Calculated properties

| Compound | Case | Method | Remark | Result |
|---|---|---|---|---|
| unsupported (110) nanosheet comprising 16 cationic layers of m-Hf0.5Zr0.5O2 (P21/c) | Hf and Zr in alternate planes, bare | r²SCAN+rVV10 | this method missed its lab check | expansion (+) or contraction (−) of the 7–8 cation layer spacing relative to bulk (numbering starts at the face with the higher vacuum level) -0.2 %; expansion (+) or contraction (−) of the 8–9 cation layer spacing relative to bulk (numbering starts at the face with the higher vacuum level) 0.1 %; expansion (+) or contraction (−) of the 9–10 cation layer spacing relative to bulk (numbering starts at the face with the higher vacuum level) -0.2 %; expansion (+) or contraction (−) of the 10–11 cation layer spacing relative to bulk (numbering starts at the face with the higher vacuum level) 0.3 %; expansion (+) or contraction (−) of the 11–12 cation layer spacing relative to bulk (numbering starts at the face with the higher vacuum level) -0.9 %; expansion (+) or contraction (−) of the 12–13 cation layer spacing relative to bulk (numbering starts at the face with the higher vacuum level) 1.5 % |
| polar o-phase (Pca21) ZrO2 (001) film with 8 layers of metal ions and vacuum on both sides | polar axis c, with 2 H2O taken up on each face and 1 × (H⁺ taken off on the positive face and H⁺ added on the negative face) per 27 Å² cell | r²SCAN+rVV10 | not checked against measurements | bulk-referenced out-of-plane strain between cation planes 7 and 8 (labeled from the face with positive bound polarization charge) -0.6 % |
| polar o-phase (Pca21) HfO2 (011) film with 8 layers of metal ions and vacuum on both sides | polar axis c, with 3 H2O taken up on each face and 1 × (H⁺ taken off on the positive face and H⁺ added on the negative face) per 37 Å² cell | r²SCAN+rVV10 | not checked against measurements | bulk-referenced out-of-plane strain between cation planes 7 and 8 (labeled from the face with positive bound polarization charge) -4.3 % |